First-principles data

With LAK on r2SCAN geometries, we obtain for an O atom (bonded to 2 In and 1 Zn; 3.24 Å from the defect) at an O vacancy (charge 0; the missing O was bonded to 1 Ga and 3 Zn; nearest metals Zn at 1.5 Å, Ga at 1.5 Å, Zn at 2.0 Å, Zn at 2.3 Å and Zn at 3.4 Å) in In-Ga-Zn oxide (amorphous, 1:3:6 metal atomic ratio) (remark: such values missed their lab check; a learned potential made the glass) an oxygen-17 quadrupolar coupling C_Q of 5.45 MHz.

Calculations on T2-phase B2GeTa5 (DFT-r2SCAN optimised crystal structure) with HSE06 + Boltzmann transport with a constant relaxation time (remark: the same calculation in r2SCAN missed its lab check on Hall coefficients for a constant mean free path) yield a normal Hall coefficient at 295 K (low field along a, negative for n-type conduction) of 4.96 ×10⁻¹⁰ m³/C, a weak-field ordinary Hall constant at 295 K for a c-axis field (positive if hole-like) of 5.80 ×10⁻¹⁰ m³/C and a direction-averaged ordinary low-field Hall coefficient RH at 295 K (negative for electrons) of 5.24 ×10⁻¹⁰ m³/C.

Calculations on acetylacetone (enol) adsorbed on amorphous TiO2 with 4.1 OH per nm² (1.46 nm² cell, gas at 10 Pa) with transition-state theory on rev-vdW-DF2//r2SCAN+rVV10 (remark: not checked against measurements; one patch of a glass that a learned potential made) yield a lg θeq for molecular adsorption at 250 °C, with no reactions considered of -5.7.

Calculations on wurtzite-structure AlN with 8.33% of its cation sites occupied by B ((0001) thin film under +1% biaxial strain, one quasirandom Al44B4N48 supercell) with r²SCAN (remark: not checked against measurements) yield a cell length a of 3.095 angstrom and a cell parameter c of 4.884 angstrom.